1. ordered KTa0.5Nb0.5O3 in Fm-3m, No. 225: DFT-r2SCAN (remark: doubtful: it includes the strain energy of another functional's geometry) formation enthalpy -2.9 eV atom⁻¹
2. RhCoCuNi in C2: SevenNet-0 (machine-learned potential) Voigt–Reuss–Hill shear modulus 59.92 GPa, Hill-averaged Young's modulus 163.7 GPa, maximum phonon frequency at Γ (simulation cell) 256.8 cm-1, ΔE relative to the Pmm2 ordered structure (50% unlike pairs) 3.010 meV/atom
3. RuNi3CuAl5 in P4mm, +3.6% shear strain between [100] and [001]: DFT (LDA) calculated band gap 0.0 eV
4. ZrNb2CN2 in I4/mmm, No. 139, -1.5% biaxial strain parallel to (110): DFT-PBEsol relative change in the (110) interplanar spacing 0.570 %
5. Si15C in Amm2, No. 38, at the lattice parameters of Ge15C: DFT-PBE average nearest-neighbor distance 2.353 Å, mean first-shell distance ⟨R⟩ for the Si site 2.449 Å
6. CeZr3 in Pm-3m, No. 221: MACE-MPA-0 (machine-learned potential) bulk elastic modulus 71 GPa
7. ordered Hf0.8Zr0.2S2, 2D sheet, in-plane uniaxial ε = +3%, ⊥ shortest lattice translation: HSE06@PBE calculated band gap 2.1 eV
8. HfNbO4 in P-4m2, No. 115, +0.75% strain applied along the [100] axis: PET-OMat-S (machine-learned potential) elastic strain energy 0.510 meV/atom, uniaxial stress (tension positive) 1.848 GPa